DFT results

formula	space group	method	heat of formation [eV/atom]
BaMgPt$_2$Zn	I$\bar{4}$m2, #119	PET-MAD-S 1.6 (machine-learned potential)	-0.81
WNb	P2$_1$/m, #11	hybrid DFT (HSE06)	-0.04